Simulation summary

PbSnTi6 (Amm2) was studied in DFT (r2SCAN), where its cell volume per atom equals 18.1 Å^3/atom.